Cd3Se2S in Cc
functional: PBEsol, with HSE06's band energies
momentum relaxation time of holes: 23 fs
hole mobility from full matrix elements, along the best axis: 58 cm²/(V s)
size of the Seebeck coefficient with 10¹⁸ holes per cm³, by that model: 480 μV/K
holes' density-of-states mass on HSE06's bands: 0.92 mₑ
weighted electron mobility, the mobility times the density-of-states mass to the power 3/2: 35 cm²/(V s)
weighted hole mobility, the mobility times the density-of-states mass to the power 3/2: 44 cm²/(V s)

CaP (calcium monophosphide) in P$\bar{6}$2m
functional: PBEsol, with HSE06's band energies
momentum relaxation time of holes: 26 fs
hole mobility along c, where the crystal is tetragonal, trigonal or hexagonal: 110 cm²/(V s)
hole mobility from full matrix elements, along the best axis: 110 cm²/(V s)
size of the Seebeck coefficient with 10¹⁸ holes per cm³, by that model: 400 μV/K
holes' density-of-states mass on HSE06's bands: 0.58 mₑ
electron mobility in the basal plane, where the crystal is tetragonal, trigonal or hexagonal: 22 cm²/(V s)